Sr<sub>3</sub>EuSi<sub>8</sub> (R32)
functional: PBE
magnetic moment: 0.57 μB/atom